Crystal  Symmetry  System  Method  Mean atomic volume [A^3/atom]
Sc3BN4  Pm  -  PET-MAD-S 1.6 (machine-learned potential)  12
cadmium mercury telluride (Cd3HgTe4)  Pm  -3% uniaxial strain along [010]  SevenNet-0 (machine-learned potential)  36
Hf2GeO3  P-6m2  -  DFT (PBEsol)  13
tantalum niobium carbide (TaNbC2)  P-6m2  -  DFT (PBEsol)  11